## monoclinic HfO2 in P21/c, Al on Hf's site next to interstitial Li, charge +1, spin 1/2, about C1 symmetry, nucleus: O with 3 Hf at 2.09 to 2.17 Å and 1 O at 2.17 Å, 2.17 Å from the atom with the most spin
PBEsol on HSE06 geometries results
Fermi contact hyperfine coupling a_iso of ¹⁷O: -48.9 MHz
anisotropic ¹⁷O hyperfine coupling constant b (A∥ = a + 2b): -65.5 MHz
¹⁷O NQCC: -5.46 MHz
spin density integrated over the atom's Voronoi cell: 0.411 electrons